[r²SCAN+rVV10] short-circuited Mo(110)/Hf0.5Zr0.5O2(001)/Mo(110) capacitor with a polar Pca2_1 film, 8 cation planes thick, ordered alloy, bcc Mo strained to fit the film, abrupt single-domain model, polarization counted from cubic fluorite, with 1 O removed for each outermost cation at its top interface, polarized away from the top interface, at the interface that the polarization points toward (remark: not checked against measurements): areal density of contacts from the film's O to the electrode's Mo = 11.4 per nm², shortest length of contacts from the film's O to the electrode's Mo = 2.11 Å, mean length of contacts from the film's O to the electrode's Mo = 2.18 Å, areal density of contacts from the film's Zr to the electrode's Mo = 13.9 per nm², shortest length of contacts from the film's Zr to the electrode's Mo = 2.80 Å, mean length of contacts from the film's Zr to the electrode's Mo = 3.18 Å